First-principles data

r²SCAN+rVV10 on rescaled rev-vdW-DF2 geometries run on inward diffusion of N at the Ru(0001) surface, 1.7 N atoms/nm², from its most stable site on the surface to that up to 2.15 Å deep finished: overall barrier (without zero-point energy) = 2.90 eV
r²SCAN-D4//ωB97X-D3(BJ) run on ionizing electron–GeH3 collision yielding a GeH2 cation made of loosely bound fragments, neutral H and 2 free electrons in the gas phase (remark: not checked against measurements) finished: thermochemical threshold energy at 0 K = 11.51 eV
a mean-field microkinetic model on RPBE//rev-vdW-DF2 (worse than guessing on published processes) run on thermal RhSi ALD (first pulse: Rh(C5H5)(C2H4)2, second pulse: SiH3Cl, substrate: Si-terminated RhSi(011), prototype: MnP, axes: b < a < c), doses: 10 Pa for 2 s then 100 Pa for 10 s, with 5 s purges (remark: this model missed its lab check; the model has no sink for the precursor's carbon, so any that stays limits growth; some by-products' volatility is assumed; no growth of RhSi; that may be false, as this functional puts deposition too far uphill; not yet steady) finished: net Rh growth per cycle (200 °C) = 0.00 atoms/nm², net Si growth per cycle (200 °C) = 0.00 atoms/nm²
rev-vdW-DF2 run on Se vacancy (V_Se) in an unsupported 1T-SnSe2 monolayer (remark: a carrier spreads over the cell; such values missed their lab check) finished: transition level above valence band (+2/+1) = -0.17 eV, transition level below conduction band (+2/+1) = 0.89 eV, transition level relative to the vacuum level (+2/+1) = -6.35 eV, transition level above valence band (+1/0) = 0.38 eV, transition level below conduction band (+1/0) = 0.34 eV, transition level relative to the vacuum level (+1/0) = -5.80 eV
RPBE at r²SCAN's lattice run on zincblende aluminum arsenide, Be_{Al} defect, charge -1, Td symmetry, local vibrational mode: the only one, 3-fold degenerate finished: harmonic wavenumber (64-site cell, one k-point) = 473 cm-1
spin-polarized r²SCAN+rVV10 on geometries relaxed without spin run on short-circuited V(001)/BaTiO3(001)/V(001) capacitor with a tetragonal P4mm film, ferroelectric thickness 17 cation layers, TiO2 terminal planes, bcc vanadium contacts strained to match the film, ideally abrupt interfaces, one domain (remark: the same calculation in HSE06 missed its lab check; the electrode is strained by up to 5.9%; carriers spilled into the film in r2SCAN+rVV10, so barriers and fields reflect a pinned band edge, not the interface) finished: electron barrier (interface that the polarization points away from) = 0.02 eV, electron barrier (interface that the polarization points toward) = -0.20 eV, hole barrier (interface that the polarization points away from) = 2.20 eV, hole barrier (interface that the polarization points toward) = 2.42 eV
r²SCAN+rVV10 run on tetragonal (P42/nmc) HfO2 co-doped with Gd on 12.5% and Ce on 6.25% of the cation sites, with compensating vacancies on 3.12% of the O sites, 0 GPa, Hf26Gd4Ce2O62 quasirandom supercell, single configuration (remark: this method missed its lab check; the tetragonal cell is distorted, and is tetragonal only on average) finished: mean static permittivity (at fixed strain) = 28.0, lowest principal static permittivity (at fixed strain) = 26.4, middle principal static permittivity (at fixed strain) = 27.7, highest principal static permittivity (at fixed strain) = 30.0
r²SCAN+rVV10 run on monoclinic P21/c HfO2 doped with 6.25% Ti on the cation sites, in-plane lattice fixed to the polar phase's (001) plane at +1% biaxial strain, most stable orientation of this phase, one Hf30Ti2O64 special quasirandom structure finished: monoclinic angle = 99.1 degrees, volume per cation site = 34.12 Å³, mean in-plane stress (positive if tensile) = 4.0 GPa
r²SCAN+rVV10 run on a-HfO2 with a surface OH coverage of 6.7 per nm², reaction [C4H9S]* + Hf(MeCp)2Me(OMe) → Me* + [C4H9S]Hf(MeCp)2(OMe) (Hf(MeCp)2Me(OMe) = methoxo(methyl)bis(methylcyclopentadienyl)hafnium) at a full inhibitor layer of butanethiol (bound by BuSH + OH* → C4H9S* + H2O; 3.3 per nm²), slab cell with a surface area of 1.19 nm² (remark: one patch of a glass that a learned potential made) finished: reacting Hf-S distance at the transition state (shorter of two) = 2.74 Å, reacting Hf-S distance at the transition state (longer of two) = 3.12 Å, reacting C-Hf distance at the transition state (shorter of two) = 2.48 Å, reacting C-Hf distance at the transition state (longer of two) = 2.65 Å
transition-state theory on r²SCAN+rVV10 run on bare TiN(100), reaction [Cl]* + Ru(EtCp)2 → EtCp* + [Cl]Ru(EtCp) (Ru(EtCp)2 = bis(ethylcyclopentadienyl)ruthenium) at a full inhibitor layer of dichlorodimethylsilane (bound by SiMe2Cl2 → SiC2H6Cl* + Cl*; 1.7 per nm²), less one molecule per cell,, 1.78 nm² cell, gas at 10 Pa (remark: not checked against measurements; with estimated vibrations) finished: log10 of the prefactor of the reaction from the adsorbed state in s⁻¹ (250 °C) = 13.5, log10 of the rate constant of the reaction from the adsorbed state in s⁻¹ (250 °C) = -7.4
B2GP-PLYP-D3(BJ)//ωB97X-D3(BJ) run on the gas-phase dissociative ionization e⁻ + Ti(C5Me5)(OMe)3 → Ti(C5Me5)(OMe)2 + OCH3⁺ (rearranged) + 2 e⁻ (remark: not checked against measurements) finished: thermochemical threshold energy at 0 K = 11.07 eV
r²SCAN-D4//ωB97X-D3(BJ) run on gas-phase dissociative electron attachment e⁻ + SiCl2(NEtMe) → SiCl(NEtMe)⁻ + Cl (remark: not checked against measurements) finished: thermochemical threshold energy at 0 K = 2.59 eV
ωB97X-D3(BJ) run on gaseous Zr(NH2)⁺, triplet, cation of: amidozirconium finished: Zr-N distance = 1.945 Å
PBE0-D3(BJ)//ωB97X-D3(BJ) run on neutral F-loss channel leading to the loose ion–neutral complex [TaF4·THF]⁻ in gas-phase DEA to TaF5·THF, thf: tetrahydrofuran (remark: not checked against measurements) finished: thermochemical threshold energy at 0 K = 5.05 eV
ωB97X-D3(BJ) run on gaseous SiHBr⁺, doublet, cation of: bromosilylene finished: Hirshfeld charge on the Si atom = 0.72 e, Hirshfeld charge on the H atom = 0.05 e, Hirshfeld charge on the Br atom = 0.23 e, Hirshfeld spin population on the Si atom = 0.70, Hirshfeld spin population on the H atom = 0.14, Hirshfeld spin population on the Br atom = 0.16
DFT-HSE06 run on ZnInGaO4 (indium gallium zinc oxide) (space group #160), Li_{Ga} defect, each chemical potential set to the energy per atom of the pure element (remark: not checked against measurements) finished: formation energy with Fermi level in mid gap = 3.58 eV, most stable charge with Fermi level in mid gap = -1 e, formation energy with Fermi level at valence band top (charge +2) = 3.49 eV, formation energy with Fermi level at valence band top (charge +1) = 3.72 eV, formation energy with Fermi level at valence band top (charge 0) = 4.35 eV, formation energy with Fermi level at valence band top (charge -1) = 5.11 eV